First-principles data

1. amorphous Zr2Al2O7, reaction Zr-O + H2 → Zr-H + H-O of one molecule with one Zr-O bond, at one 2.21 Å bond picked as typical, with the attacked Zr bonded to 7 O, and the leaving O to 2 Al and 1 Zr at angles of 97° and 139° to the bond, at the transition state: r2SCAN+rVV10 (remark: a learned potential made the glass; the attacked bond doesn't fully break; a higher saddle may lie on the way) separation between the Zr under attack and the departing O 3.13 Å, distance from the molecule-derived attacking H to the attacked Zr site 1.87 Å, interatomic distance between the reacting molecule's attacking H and the migrating H 1.01 Å, internuclear distance r from the migrating H to the leaving-group O 1.10 Å